r²SCAN+rVV10 run on trigonal Cm2GeBr2 in P-3m1 finished: average volume per atom = 30.3 Å³/atom
r2SCAN meta-GGA run on Mg5Cu4 in C2/m finished: interband imaginary permittivity ε″ at 0.5 eV = 50, interband imaginary permittivity ε″ at 0.75 eV = 23, interband imaginary permittivity ε″ at 1 eV = 20, interband imaginary permittivity ε″ at 1.25 eV = 20, interband imaginary permittivity ε″ at 1.5 eV = 19, interband imaginary permittivity ε″ at 2 eV = 21
r2SCAN meta-GGA run on hexagonal YbGaAl in P6_3/mmc finished: interband imaginary permittivity ε″ at 3 eV = 13, interband imaginary permittivity ε″ at 5 eV = 6.5
r2SCAN meta-GGA run on LaLuS3 in Cmcm finished: La 5d PDOS per atom integrated over occupied states = 1.7, La 4f PDOS per atom integrated over occupied states = 0.2, VBM-referenced center of mass of the occupied La 4f partial DOS = -1.74 eV, Lu 5d PDOS per atom integrated over occupied states = 1.9, Lu 4f PDOS per atom integrated over occupied states = 14, VBM-referenced center of mass of the occupied Lu 4f partial DOS = -4.09 eV
r2SCAN meta-GGA run on hexagonal Ti2PdP2 in P6_3/mmc finished: electronic density of states at the Fermi level N(EF) = 0.30 per eV per atom
r2SCAN meta-GGA run on monoclinic Sr8CuGa2 in C2/m finished: ⟨q_Bader⟩(Sr) = 1.02 e, ⟨q_Bader⟩(Cu) = -2.58 e, ⟨q_Bader⟩(Ga) = -2.79 e
r2SCAN meta-GGA run on monoclinic La2Ir2In in C2/c finished: unscreened Drude plasma energy = 2.32 eV, minimum unscreened ħω_p over polarizations = 2.14 eV, lowest plasmon excitation energy = 12.07 eV, total solar absorptance of an opaque surface = 46 %, daylight transmittance of a 10 nm film = 26 %, width of the photon-energy range with hyperbolic dispersion = 0.00 eV
r2SCAN meta-GGA run on tetragonal Sc3PdAu2 in P4/mmm finished: CIE L* = 66, CIE 1976 a* coordinate = 17, CIELAB yellow-blue coordinate b* = 17, chroma in the CIE L*a*b* colour space = 24
r2SCAN meta-GGA run on orthorhombic CaLaPt2In4 in Amm2 finished: intraband plasma frequency = 3.74 eV, Fermi-surface rms average of vF = 5.09 ×10⁵ m/s, electrical resistivity times electron MFP = 19.7 ×10⁻¹⁶ Ω m², minimum plasma frequency = 3.55 eV, plasma frequency along the direction where it is highest = 3.92 eV, ρλ product along the best axis = 17.9 ×10⁻¹⁶ Ω m²
r2SCAN meta-GGA run on Nb2CuAl3 in R-3m finished: average volume per atom = 15.1 Å³/atom
r2SCAN meta-GGA run on orthorhombic Zr4AuN2 in Cmcm finished: Fermi-level DOS including spin-orbit effects = 0.42 per eV per atom
r²SCAN shifted to the HSE06 gap run on kyawthuite (BiSbO4) finished: optical absorption edge at 1 μm⁻¹ (direct transitions only) = 4.73 eV, computed absorption threshold measured from the band-gap energy = 0.43 eV, optical absorption edge at 10 μm⁻¹ (direct transitions only) = 5.09 eV, linear absorption coefficient (direct transitions, 589 nm) = 0.00 per μm, ideal solar cell efficiency η (thickness L = 0.5 μm, direct absorption) = 0.0 %